compound	symmetry	system	method	remark	result
4H-SiC	P63mc	C on Si's site next to vanadium (V, which isn't a vacancy) on Si's site, 4H polytype, charge 0, spin 1/2, on the quasi-cubic site of Si and the quasi-cubic site of Si, about C1 symmetry, nucleus: Si with 4 C at 1.87 to 1.89 Å, 3.14 Å from the atom with the most spin	DD-PBE0 on HSE06 geometries	-	spin-up minus spin-down electron count in the atom's Voronoi cell 0.011 electrons
magnesium oxide	-	magnesium-site arsenic, charge-neutral paramagnetic centers with 1 unpaired electron, N<sub>def</sub> = 1×10^20 cm^-3	r2SCAN + T-matrix and Boltzmann transport	this method missed its lab check; leaves out scattering by the defect's spin or reorientation	κ<sub>lat</sub> at 300 K with boundary scattering (L = 20 nm) 15.6 W m⁻¹ K⁻¹; κ<sub>lat</sub> at 300 K with boundary scattering (L = 100 nm) 22.7 W m⁻¹ K⁻¹; κ<sub>lat</sub> at 300 K with boundary scattering (L = 1000 nm) 28.8 W m⁻¹ K⁻¹
gallium nitride	-	gallium-site boron adjacent to gallium-site lithium, net spin moment: 0 μB for charge 0, 1 μB for charge -1	HSE	the same atoms are lower as another defect; a lower electronic state was found; such values missed their lab check	Franck–Condon relaxation energy in charge state 0 after a vertical transition from charge state -1 1.23 eV
A-lanthanum oxide	-	lanthanum-site antimony, net spin moment: 1 μB for charge +1, 0 μB for charge 0	DD-r2SCAN	one charge is never the lowest (negative U); such values missed their lab check	free-to-bound emission linewidth at 0 K (electron capture in charge state +1) 0.55 eV